Computed values

Formula	System	Method	Remark	Result
clean Ru(0001) surface	reaction HfI4 → HfI3* + I* at a full inhibitor layer of butylphosphonic acid (bound by BuPO3H2 → PC4H10O3* + ½ H2; 5.7 per nm²), less one molecule per cell,, 1.57 nm² slab cell, gas phase at 10 Pa	transition-state theory on r2SCAN+rVV10	not checked against measurements; from a constrained structure, not a true saddle; includes a rearrangement of the surface; the inhibitors move aside, over an unknown barrier; the reference layer relaxed to a lower form; the top may be a constrained point on the way into the layer; with estimated vibrations	lg(A/s⁻¹) for the forward reaction of the adsorbed reactant, T = 250 °C 12.1; lg(k/s⁻¹) for the reaction starting from the adsorbed state, 250 °C -7.0
aqueous-phase scission of the Si-O linkage by HF$_{2}$⁻ in the Si(CH$_{3}$)$_{3}$-OSiH$_{3}$ cluster representing an organosilicate low-κ dielectric	3 extra explicit H2O, [etchant] = 1 M, associative pathway	ωB97M-V/SMD//B3LYP-D4	this method missed its lab check	gas-phase electronic contribution to the activation free energy at 25 °C -16.0 kJ/mol; continuum solvation contribution to the Gibbs energy of activation at 25 °C 41.9 kJ/mol; ZPE correction to the activation free energy at 25 °C 8.1 kJ/mol; ΔH‡_thermal (25 °C, excl. ZPE) 2.9 kJ/mol; contribution of the entropy of activation to ΔG‡ at 25 °C (−TΔS‡) 44.8 kJ/mol